We ran r2SCAN+SOC on a (111)-oriented cubic Al2Y6C surface (space group Fm-3m, no. 225) (16.6 Å film) and found that its work function is 3.63 eV.